pre-reactive complex for the protonolysis reaction Nb(NH₂)₃F₂ + NH₃ → Nb(NH₂)₄F + HF in the gas phase, singlet by ωB97X-D3(BJ) => H-F distance (bond that the reaction forms) 2.33 Å, H-F Mayer bond order (bond that the reaction forms) 0.00
amorphous gallium-zinc oxide (1:2 Ga:Zn), Zn atom (bonded to 4 O; 2.09 Å from the defect) at an O vacancy (charge +2; the missing O was bonded to 2 Ga and 2 Zn; nearest metals Zn at 2.1 Å, Ga at 2.2 Å, Ga at 2.5 Å, Zn at 2.6 Å and Zn at 3.1 Å) by DFT (r2SCAN) (remark: such values missed their lab check; a learned potential made the glass; includes a lasting rearrangement of the glass; the sign means little, as η is near 1) => quadrupole coupling C_Q of ⁶⁷Zn -17.1 MHz, field-gradient asymmetry η 0.93
antiparallel bilayer of H-WTe2 on SnS2 midway between AbC AcA and AbC BaB stacking, sites lettered from the bottom, anions in capitals, strained to a common lattice by DFT-LDA (remark: not checked against measurements; rough, as the gap is nearly or fully closed) => energy relative to AbC AcA stacking 44.31 meV per unit cell, interlayer spacing between the facing atomic planes 3.203 Å, electrostatic potential step (vacuum above minus below) 264.9 mV
tetragonal HfO₄Si (I4₁/amd, #141), N_{O}-B_{Si} complex, charge -1, spin 1/2, about Cs symmetry, nucleus: Hf with 7 O at 2.11 to 2.36 Å and 1 N at 2.24 Å, 2.24 Å from the atom with the most spin by PBEsol on HSE06 geometries => net spin on the atom (in its Voronoi cell) -0.006 electrons
CoSi2 (Fm-3m), interstitial O, having pushed one Co off its site by RPBE + defect scattering theory (remark: not checked against measurements; less reliable, as a host atom has left its site; another form may be the real one; another form has nearly the same energy) => residual resistivity in the dilute limit 26.1 μΩ cm per at.%
bare (100)-oriented copper surface, adsorbed atomic N, coverage 0.99 per nm² by r2SCAN on r2SCAN+rVV10 geometries => work function with the adsorbate 4.62 eV
gas-phase protolysis MoH(CH3O)Cp2 + CH3OH → Mo(CH3O)2Cp2 + H2 by r2SCAN-D4//ωB97X-D3(BJ) (remark: the same calculation in ωB97M-V missed its lab check on transition metals' reaction enthalpies) => reaction enthalpy at 298 K -0.2 kJ/mol
m-HfO₂, Zr_{Hf}-W_{Hf} complex, charge +1, spin 1/2, about C1 symmetry, nucleus: Zr with 7 O at 2.04 to 2.29 Å, part of the defect, 3.45 Å from the atom with the most spin by DD-PBE0 on HSE06 geometries (remark: not checked against measurements) => quadrupole coupling eQVzz/h of ⁹¹Zr -29.2 MHz
lone Ru adatom at an A step (square microfacet) of Ru(0001), with Mn at every third step-edge site by transition-state theory on r2SCAN+rVV10 with PBEsol's prefactor (remark: this method missed its lab check on barriers; the added element's arrangement is assumed) => rate per path of descending the step by a hop (25 °C) 0.0021 s⁻¹, rate per path of descending the step by a hop (100 °C) 2.2 s⁻¹, rate per path of descending the step by a hop (250 °C) 6100 s⁻¹, rate per path of descending the step by a hop (400 °C) 500000 s⁻¹
amorphous phase of In-Ga-Zn-O with 2:1:3 cation stoichiometry, O atom (bonded to 4 Zn at 1.92 to 1.98 Å), defect-free, quenched sample 7 by DFT (r2SCAN) (remark: such values missed their lab check; a learned potential made the glass; the sign means little, as η is near 1) => quadrupole coupling C_Q of ¹⁷O -1.61 MHz, field-gradient asymmetry η 0.91
monoclinic Al₇BN₈ (Cm, #8), point defect Siᵢ, an ordered alloy by DFT (r2SCAN) => distance from the Si atom to its nearest neighbour, N (charge +2) 1.75 Å, distance from the Si atom to its nearest neighbour, N (charge +1) 1.76 Å, distance from the Si atom to its nearest neighbour, N (charge -1) 1.80 Å, distance from the Si atom to its nearest neighbour, B (charge -2) 1.79 Å
ZB AsGa, v_{As}-Be_{Ga} complex, in its lowest form at each charge by hybrid DFT (HSE06) => lowest principal value of the elastic dipole (positive if it expands the crystal) (charge 0) -16.6 eV, middle principal value of the elastic dipole (positive if it expands the crystal) (charge 0) -6.1 eV, highest principal value of the elastic dipole (positive if it expands the crystal) (charge 0) -2.8 eV
beta-Ga₂O₃, point defect Ba_{Ga}, tetrahedral Ga site, charge -1, no free-carrier scattering, averaged over directions by PBEsol (partly with r2SCAN force constants) + T-matrix and Boltzmann transport (remark: the same calculation in r2SCAN missed its lab check on dopants that give free carriers; the defect's scattering is probably a little low) => lattice thermal conductivity at 300 K (1e17 defects/cm³) 16.9 W/(m K), lattice thermal conductivity at 300 K (1e18 defects/cm³) 16.7 W/(m K), lattice thermal conductivity at 300 K (1e19 defects/cm³) 15.2 W/(m K), lattice thermal conductivity at 300 K (1e20 defects/cm³) 10.1 W/(m K), lattice thermal conductivity at 300 K (1e21 defects/cm³) 4.29 W/(m K)
an As dangling bond (backed by two Ga and one In) with added OH near the interface of Al2O3 on In0.5Ga0.5As(110), 0.6 Å into the In0.5Ga0.5As from interface 1, the upper (110) face of In0.5Ga0.5As against Al2O3 by hybrid DFT (HSE06) (remark: one site in one model; shallow levels aren't counted; a lower structure may be missing; the passivant doesn't stay bonded at the defect; the defect moves or rebonds away from this site; its depth differs with its charge) => stable charge with the Fermi level at the VBM of In0.5Ga0.5As -1 e, stable charge with the Fermi level at the CBM of In0.5Ga0.5As -2 e
Pd(111) with 1.0 Br per nm² on its terrace, etch step *PdBr + *Br → PdBr2(g) (the Pd is an adatom, and takes Br from the terrace), 1.05 nm² cell by r2SCAN+rVV10 (remark: not checked against measurements; a higher saddle may lie on the way; another form of the site takes a further ligand with no barrier; r2SCAN+rVV10's magnetism here may be an artefact; the open-shell product is less sure; the saddle may be that of another motion) => overall barrier (largest rise from any state to a later one, desorption included) 4.43 eV
HCOOH* dissociation into HCO* and OH* on Ir(111) with 7.8 preadsorbed CO per nm², 1.03 nm² cell by RPBE//rev-vdW-DF2 (remark: not checked against measurements; the layer rearranges into a higher form than its reference, and a lower one may exist) => reaction energy (each species adsorbed separately) 0.71 eV
α-cristobalite SiO2(101) with 4.9 single silanols per nm², band of the rock of CH3 bonded to Si (mixed with the antisymmetric Si-C stretch of CH3 bonded to Si; the 3rd highest in wavenumber of 3 such; 2 modes per cell) at the reacting site before the step O-SiMe3* + AlMe2(OiPr) → O-AlMe(OiPr)* + SiMe4 (earlier: SiMe3(NMe2) binds at O-H and loses NMe2 as HNMe2), 1.6 nm² cell by DFT (PBEsol) (remark: such values missed their lab check in r2SCAN+rVV10) => harmonic wavenumber (intensity-weighted mean) 661 cm-1
binding of C₅H₇NO₄²⁻ to [Ga(H₂O)₆]³⁺ in water to give [Ga(C₅H₇NO₄)(H₂O)₃]⁺ and 3 H₂O, ligand, in any protonation state: L-glutamate by ωB97M-V/SMD//B3LYP-D4 with 12 explicit outer waters (remark: this method missed its lab check; the method's mean absolute error on like measurements is 2.5 log units) => log10 of the binding constant at 25 °C 10.8, standard Gibbs energy of reaction at 25 °C -61.5 kJ/mol
pristine TiN (100) facet, surface Ti atom (bonded to 5 N, and to C of the adsorbate; 0.2 Å above the adsorbate-free surface's top heavy atom) beside the adsorbed product of the step AlMe2Cl → AlMeCl* + Me*, coverage 0.86 per nm² by PBEsol ΔSCF on r2SCAN+rVV10 geometries (remark: its lab check passed, but had no case like this; the program warned about the relaxation's electronic state; its calibration, in a metal, may not carry over; the product may have lower forms) => core-level Ti 2p3/2 binding energy (from the Fermi level, calibrated to one measured line) 455.04 eV
CHCCCHCO/Rh(100) by rev-vdW-DF2 => net Bader charge on the adsorbate -0.88 e, work function change on adsorption (one adsorbate per 1.16 nm²) -0.37 eV, highest harmonic wavenumber of the adsorbate 3024 cm-1
wurtzite AlN, S_{N}-Ca_{Al} complex, charge +1, spin 1/2, about Cs symmetry, nucleus: N with 3 Al at 1.89 to 1.97 Å and 1 Ca at 2.18 Å, with the most spin by PBEsol on HSE06 geometries => isotropic ¹⁴N hyperfine coupling a 15.2 MHz, axial ¹⁴N hyperfine coupling b (A∥ = a + 2b) 24.5 MHz, quadrupole coupling eQVzz/h of ¹⁴N 2.84 MHz, net spin on the atom (in its Voronoi cell) 0.518 electrons
cubic Ni₃Si (Pm3̄m, #221), point defect W_{Ni} by PBEsol on r2SCAN geometries (remark: not checked against measurements) => solution energy (against bulk W and bulk Ni) 1.87 eV
anatase O₂Ti (I4₁/amd, #141), vanadium replacing Ti, net spin 1 μB at charge +2 and 0 μB at charge +1 by DD-r2SCAN (remark: the same atoms are lower as another defect; the host also self-traps holes; from an extrapolated curve; such barriers missed their lab check, and real ones can be far lower) => classical capture barrier from the configuration-coordinate curves (hole capture at charge +1) 0.03 eV, Marcus capture barrier (hole capture at charge +1) 0.04 eV
gaseous ReOF5, name: pentafluorooxorhenium by binary-encounter-Bethe (BEB) theory on G0W0 levels//ωB97X-D3(BJ) (remark: not checked against measurements) => peak total electron-impact ionization cross section 11.2 Å², electron energy at the peak of the ionization cross section 116 eV